DFT results

| Crystal | Symmetry | Case | Method | Remark | Result | measured |
|---|---|---|---|---|---|---|
| PbMgS2 | P3m1 | - | DFT (LDA) | - | electron effective mass m* 0.42 m_0 | - |
| SrCaTa$_2$O$_6$ | Imm2 | - | DFT-r2SCAN | - | unit cell dimension a 5.655 Å; cell parameter along the b axis 7.949 Å; c lattice constant 5.682 Å; D$_{calc}$ 7.614 g/cm³; nearest-neighbor distance averaged over all atoms 2.120 Å; smallest first-neighbour distance of strontium 2.525 Å | - |
| fluorite-type LuH$_2$ | Fm$\bar{3}$m | - | DFT-r2SCAN | - | unit cell dimension a 5.004 Å; D$_{calc}$ 9.384 g/cm³; nearest-neighbor distance averaged over all atoms 2.167 Å; smallest first-neighbour distance of hydrogen 2.167 Å; maximum first-shell bond length around hydrogen 2.167 Å | a = 5.033 Å (fluorite type), density = 9.22 g/cm³ (fluorite) |
| ZrSiC2 | P3m1 | -0.8% biaxial strain in the (0001) plane | HSE06@PBE | - | calculated direct band gap 1.657 eV | - |
| Sc$_2$MgO$_4$ | R3m | - | rigid-ion Morse (force field) | without LO-TO splitting | highest optical phonon frequency at Γ 867 cm⁻¹ | - |
| Mg$_2$SiO$_4$ | P$\bar{3}$m1 | - | DFT-r2SCAN | - | ΔE$_f$ -3.01 eV per atom | Mg2SiO4 (forsterite, Pnma): formation enthalpy = -2177 kJ/mol (298.15 K) |
| Ti$_4$InAlC$_2$ | P$\bar{6}$m2 | - | DFT-PBE | - | ΔE$_f$ -0.73 eV per atom | - |
| Ge$_5$SiN$_8$ | Pm | +0.5% uniaxial strain parallel to [010] | DFT-PBEsol | - | V/N 12.1 Å³/atom | - |
| GeSiO4 | Cc | - | DFT-PBE | - | unit cell dimension a 5.117 Å; cell parameter along the b axis 8.881 Å; c lattice constant 8.510 Å; D$_{calc}$ 2.830 g/cm³; interaxial angle β in the conventional cell 91.81 deg | - |
| TiO$_2$-B | - | ε$_{biax}$ = +1.6% in the (001) plane | DFT-PBE | - | calculated band gap 2.69 eV | TiO2 (TiO2 (B), C2/m): band gap = 3.0 eV (n-type) |
| Hf$_2$Pd | I4/mmm | - | r²SCAN+rVV10 | - | electronic density of states near the Fermi level (within about 0.2 eV) 0.579 states/eV per atom; avg. Fermi velocity v$_F$ 5.056 10⁵ m/s; arithmetic mean of the Voigt and Reuss shear moduli 60.58 GPa; Hill Young's modulus E$_H$ 160.1 GPa; elastic stiffness constant C$_{11}$ 246.9 GPa; elastic stiffness constant C$_{12}$ 94.16 GPa | - |
| Co$_2$InSb | P2$_1$ | +1.5% uniaxial strain parallel to [001] | PET-MAD-S 1.6 (machine-learned potential) | - | strain energy per atom 1.063 meV/atom; uniaxial stress (tension positive) 1.462 GPa | - |